Computed values

## Ga4SiC4 [P63mc, No. 186], (0001) in-plane biaxial strain of -0.75%
r2SCAN results
CBM effective mass: 0.38 m_e

## PbGe4S3Te2 [I4mm]
HSE06 results
calculated lowest direct bandgap: 0.383 eV

## Pb2FeTaO6 [P4/mmm], -1.2% biaxial strain in the (110) plane
PBEsol results
remark: not the ground state
net magnetic moment μ: 0.34 μB/atom

## Na3Ba3As2Bi [P-62m], at 1.5 GPa
MACE-MPA-0+D3(BJ) (machine-learned potential) results
average volume per atom: 29.6 Å³/atom

## K2CaPbI6 [Fm-3m, No. 225]
SCAN results
CBM effective mass: 0.35 m_e

## ScNbMn4 [P4/mmm, No. 123]
PET-OMat-S (machine-learned potential) results
average volume per atom: 13.7 Å³/atom

## ZnSnSSe [P63mc], +1% biaxial strain in the (0001) plane, other dimensions held
r²SCAN+rVV10 results
hole effective mass mh* harmonically averaged over directions: 0.607 m_e
E_strain: 1.552 meV per atom
mean biaxial stress (tension positive): 1.032 GPa

## SrSiCl6 [Fm-3m], on the lattice of BaSiCl6
LDA results
CBM effective mass: 0.44 m_e

## Rb2MgMnF6 [Fm-3m, No. 225], spin-paired calculation
r2SCAN results
average volume per atom: 13.2 Å³/atom

## orthorhombic germanium(II) selenide, [010] axis strained uniaxially by -0.75%
TM results
hole effective mass mh* harmonically averaged over directions: 1.064 m_e

## InGaSbAs [Cm, No. 8]
PET-OMat-S (machine-learned potential) results
average volume per atom: 29.9 Å³/atom

## La2Au6Tl [P-3m1, No. 164]
r2SCAN results
calculated VBM–CBM gap: 0.00 eV